DFT results

a free-standing (001) film of 6 cation layers cut from polar orthorhombic (Pca21) Hf0.5Zr0.5O2 (polar axis c, Hf and Zr in alternate planes, 1×2 cell, with 2 × (OH⁻ added on the positive face and H⁺ added on the negative face), doped with 1 Y for Hf and 1 interstitial H per 53 Å² cell, dopants in the outermost cation layer at the polarization's negative face) was studied in r²SCAN on r²SCAN+rVV10 geometries (remark: not checked against measurements), where its solution energy for uptake of bixbyite Y2O3 and H2O and release of monoclinic HfO2 equals -1.627 eV per Y.